DFT results

Crystal, Symmetry, Case, Theory, Remark, Common logarithm of the vacancy content per matrix atom that puts half of the P in P–vacancy complexes at 100 °C, Common logarithm of the vacancy content per matrix atom that puts half of the P in P–vacancy complexes at 400 °C, Common logarithm of the vacancy content per matrix atom that puts half of the P in P–vacancy complexes at 800 °C
Pd, Fm-3m, P trapped at a vacancy, PBEsol on rescaled r²SCAN geometries, "not checked against measurements; run without spin, though r2SCAN would give the crystal moments", -23.0, -13.6, -9.2